Simulation summary

compound, symmetry, method, formation energy [eV atom⁻¹]
half-Heusler TiPtGe, F-43m, r²SCAN, -1.0